DFT results

ωB97M-V/SMD//B3LYP-D4 with 12 explicit outer waters plus a DLPNO-CCSD(T) correction found without them run on binding of neutral C₄H₆O₅ to [WO₂(OH)₂(H₂O)₂] in water yielding [WO(C₄H₄O₅)(OH)₂] and 3 H₂O, ligand, in any protonation state: L-malate (remark: not checked against measurements, and ωB97M-V/SMD's mean absolute error on binding constants is 1.8 log units) finished: log K value for the reaction at 25 °C = 2.7
optB88-vdW//rev-vdW-DF2 run on the reaction TiNF3* + H* → TiNF2* + HF* on N/Ti-terminated TiN(100) (remark: the same calculation in rev-vdW-DF2 missed its lab check; freeing the products takes more than this barrier; a reactant or product has no intact minimum) finished: transition-state energy relative to the separately adsorbed reactants = 1.70 eV
HSE06 run on interstitial O₂ in a-InGaZnO with In:Ga:Zn = 10:1:1, at a site beside a void where it rests at charge 0 as a triplet O2 molecule, with O bonded to In at 2.61 Å, and O bonded to Zn at 2.40 Å (remark: a learned potential made the glass; not checked against measurements, and a related check on crystals missed; one site in one model) finished: E_CBM - E(0/−2) = 0.47 eV, E_CBM - E(0/−1) = 0.54 eV, E_CBM - E(−1/−2) = 0.40 eV
transition-state theory with Eckart tunneling on PW6B95-D3(BJ)//ωB97X-D3(BJ) run on the gas-phase protolysis SiH2I2 + HCl → SiH2ClI + HI (remark: the same calculation in ωB97M-V missed its lab check on rates) finished: log10(k_∞/cm³ molecule⁻¹ s⁻¹) at 100 °C = -32.3, log10(k_∞/cm³ molecule⁻¹ s⁻¹) at 200 °C = -28.1, log10(k_∞/cm³ molecule⁻¹ s⁻¹) at 300 °C = -25.4, log10(k_∞/cm³ molecule⁻¹ s⁻¹) at 400 °C = -23.4
PBEsol run on Cu (Fm3̄m, cubic), substitutional Cd atom (CdCu) (remark: this method missed its lab check) finished: one third of the trace of the isotropic elastic dipole tensor, Tr(P)/3 (positive if the defect expands the lattice) = 8.5 eV
r2SCAN run on S on the Ni sublattice at the Σ9 (221)[11̄0] symmetric tilt GB of CsCl-ordered NiAl, solute on the Ni site 1.8 Å away from the interface plane, boundary area of 0.74 nm² per solute atom (remark: not checked against measurements) finished: segregation energy relative to a substitutional site in bulk NiAl (negative = favorable segregation) = -0.48 eV
rev-vdW-DF2//r²SCAN+rVV10 run on amorphous SiO₂ with 4.1×10¹⁴ OH/cm², reaction O-H* + Mo(NtBu)2(NMe2)2 → O-Mo(NtBu)2(NMe2)* + HNMe2 (Mo(NtBu)2(NMe2)2 = bis(tert-butylimido)bis(dimethylamido)molybdenum) at a full inhibitor layer of butylphosphonic acid (bound by BuPO3H2 + OH* → PC4H10O3* + H2O; 3.4 per nm²), surface cell area 1.45 nm² (remark: not checked against measurements; from a constrained structure, not a true saddle; one patch of a glass that a learned potential made; the slab has a lower form) finished: transition-state energy relative to the separated reactants = 4.37 eV, activation barrier from the adsorbed state = 5.25 eV
r²SCAN with HSE06 band edges run on 4H-SiC, La-for-Si substitution (LaSi), at the 2a Wyckoff position, CN = 4 (C), d_avg = 1.88 Å, growth conditions most favourable for incorporation, Δμ(La) = -1.03 eV, Δμ(Si) = -0.58 eV, zero = pure element (remark: not converged with the cell's size; the defect may not keep this charge in a larger cell; an unsure finite-size correction; not checked against measurements) finished: defect formation energy at the valence band maximum (q = +3) = 5.40 eV